With HSE06 on r2SCAN geometries, we obtain for an O atom (bonded to 2 In and 1 Ga; 2.94 Å from the defect) at an O vacancy holding one H (charge +1; as H on metal; the missing O was bonded to 3 In and 1 Zn; nearest metals Zn at 2.0 Å, In at 2.0 Å, In at 2.7 Å, In at 3.1 Å and Ga at 3.3 Å) in amorphous InGaZnO₄ cooled from the melt at 3 K/ps (remark: such values missed their lab check; a learned potential made the glass) an electric quadrupole coupling constant C_Q of the O-17 nucleus of 5.72 MHz.